[DFT-r2SCAN] H_i point defect near the interface of a-HfO2 on a-SiO2, 0.7 Å into the amorphous SiO2 from interface 2, bonded to 1 O at charge +1, bonded to 1 Hf at charge -1 (remark: one site in one model; shallow levels aren't counted; its depth differs with its charge): stable charge state at the VBM of amorphous HfO2 = 1 e, stable charge state with the Fermi level at the conduction band minimum of a-HfO2 = -1 e